r2SCAN predicts that yttrium fluorosulfide [P-6m2] has a clamped-ion permittivity ε_∞ computed with the r2SCAN functional of 5.27.
HSE06 predicts that Ba2AuP [Cmcm] has a calculated band gap E_g of 0.7 eV.
phonons alone in PBEsol, with the spins held in order, at 300 K predicts that FeNi2Pt [Cmcm] has a phonon-limited electron mean free path at 300 K of 44.2 nm and an electron-phonon resistivity ρ_e-ph at T = 300 K of 3.77 μΩ cm.
r2SCAN predicts that the (210) surface of Ir2As [Fm-3m] has a surface energy per unit area of 1.6 J/m^2.
r2SCAN+rVV10 predicts that Li3YP2 [P-3m1] has a K_0 of 66 GPa.
r2SCAN+D4 predicts that BiSbO3 [Pnma] has a mass per unit volume of 7.26 g/cm³.
HSE06 predicts that CuCdPt2O6 [Cmmm] (temperature: 300) (remark: without scattering by spins, k-mesh untested) has a maximum directional lattice thermal conductivity κ_lat at T = 300 K (BTE with HSE06 force constants) of 53.06 W/(m·K), an average lattice thermal conductivity without isotope scattering at 300 K from the Boltzmann transport equation using HSE06 of 35.30 W/(m·K), an a-axis lattice thermal conductivity at 300 K (BTE, HSE06) of 28.79 W/(m·K), a lattice thermal conductivity κ_b at 300 K from HSE06 BTE calculations of 21.12 W/(m·K) and a lattice part of the thermal conductivity parallel to c at 300 K (Boltzmann transport theory, HSE06 hybrid DFT) of 53.06 W/(m·K).
r2SCAN+U gives Tl3Ni4InO14 [R-3m] a ΔH_f of -0.9 eV per atom.
r2SCAN predicts that potassium aurate [Pmmm] has a net magnetic moment μ of 0.0 μB/atom.
r2SCAN predicts that tin arsenide [C2/m] has a K_0 of 25 GPa.
r2SCAN predicts that Mg5Al7O16 [P2/m] has a mass per unit volume of 3.49 g/cm³, an energy above the lowest-energy combination of other phases of 56 meV per atom, a cohesive energy per atom of 5.94 eV per atom and a N(E_F) of 0.22 per eV per atom.
Boltzmann equation in PET-MAD, on a structure that the potential relaxed and DFT didn't predicts that TlCuCd2Sb2S6 [I-42m] (temperature: 300) has a mean lattice thermal conductivity κ_L at 300 K (BTE, machine learning potential) of 0.44 W/(m·K), a lattice contribution to the thermal conductivity at 300 K, maximum over all directions (Boltzmann transport, machine-learnt potential) of 0.45 W/(m·K), a lattice contribution to the thermal conductivity at 300 K, minimized over direction (Boltzmann equation, ML interatomic potential) of 0.41 W/(m·K), a max/min LTC anisotropy at 300 K (MLIP-BTE) of 1.10, an average lattice thermal conductivity without isotope scattering at 300 K from the Boltzmann transport equation with a machine-learned interatomic potential of 0.44 W/(m·K) and an average phonon linewidth as a percentage of frequency at 300 K from a BTE calculation with a machine learning potential (MLP) of 3.87 %.
r2SCAN+rVV10 gives LiTaN2 [R-3m] a mass per unit volume of 8.70 g/cm³, an energy above the lowest-energy combination of other phases of 48 meV per atom and a cohesive energy per atom of 6.14 eV per atom.
PBEsol predicts that NbAlB4 [P6/mmm] has a mass per unit volume of 5.14 g/cm³, an energy above the lowest-energy combination of other phases of 10 meV per atom and a N(E_F) of 0.13 per eV per atom.
r2SCAN, of the electrons alone, at long wavelengths predicts that Ba3Zn7O10 [Pmmm] has a Δn of 0.018 and a RI of 2.137.
HSE06 predicts that KBC5 [Pmm2] has a calculated direct band gap of 0.32 eV, a mass per unit volume of 2.05 g/cm³ and an energy above the lowest-energy combination of other phases of -3 meV per atom.